Calculated properties

Formula	Symmetry	Case	Method	E_surf [J/m^2]
Sr2In2O5	C2/m	(100) surface, 4.8 Å film	DFT (PBEsol)	0.6
AlB₅N₆	C2	(100) face, 4.0 Å film	DFT (PBEsol)	2.7
Cu₃AgRu₂	Amm2	(010) face, 7.5 Å film	r2SCAN meta-GGA	1.6
BiSnAu₂	P6̄m2	(112̄0) face, 8.9 Å film	DFT (PBEsol)	0.6